When the gas-phase protolysis WH2Cp2 + HCl → WHCp2Cl + H2 is calculated with ωB97X-D3(BJ), the interatomic distance R(W-Cl) of the newly created bond in the first product is 2.45 Å, the Mayer bond index for the W-Cl bond formed in the first product is 0.83, the Hirshfeld charge q(W) in the first product is 0.27 e, the newly formed H–H bond length in the second product is 0.76 Å and the Mayer bond order of the new H-H bond in the second product is 1.00. We ran ωB97X-D3(BJ) on the gas-phase ligand exchange WOCl4 + BH3 → WH(O)Cl3 + BH2Cl and found that its internuclear separation of the reacting W–Cl bond in the first reactant is 2.28 Å, its MBO(W–Cl) for the reacting bond in the first reactant is 1.10, its Hirshfeld stockholder charge of the first reactant's tungsten atom is 0.69 e, its B–H interatomic distance for the bond undergoing reaction in the second reactant is 1.20 Å, its Mayer's bond order for the reacting boron-hydrogen bond in the second-listed reactant is 0.98 and its B Hirshfeld charge (reactant 2) is 0.18 e. When the complex of WO(CH₃)Cl₃ with Al(CH₃)₂Cl formed when WOCl₄ and Al(CH₃)₃ exchange ligands in the gas phase (singlet) is calculated with ωB97X-D3(BJ), the W–Cl distance (bond broken in the reaction) is 2.68 Å, the W-Cl Mayer bond order (bond broken by the reaction) is 0.44, the Al–C distance (bond broken in the reaction) is 3.73 Å, the Al-C Mayer bond order (bond broken by the reaction) is 0.00, the r(W–C) for the bond made in the reaction is 2.13 Å and the MBO of the W–C bond that forms in the reaction is 1.09. When the entrance complex for the WO₂Cl + SiH₃Cl abstraction channel of the gas-phase WO₂Cl₂ + SiH₃ reaction (doublet) is calculated with ωB97X-D3(BJ), the W–Cl distance (bond broken in the reaction) is 2.31 Å, the W-Cl Mayer bond order (bond broken by the reaction) is 0.96, the r(Si–Cl) for the bond made in the reaction is 3.05 Å and the MBO of the Si–Cl bond that forms in the reaction is 0.11.